DFT results

According to r2SCAN, Mn12CP23 in P1, triclinic (remark: the magnetic order is undecided) has a magnetization M of 0.0 μ_B/atom.
At the r2SCAN+U level, hexagonal delafossite ScCuO2 shows a magnetization M of 0.0 μ_B/atom.
At the r2SCAN level, Y2NaSe3 in P6_3/mmc, hexagonal shows a magnetization M of 0.0 μ_B/atom.
According to r2SCAN, NaRbCsPO4 in P2_13, cubic has a magnetization M of 0.0 μ_B/atom.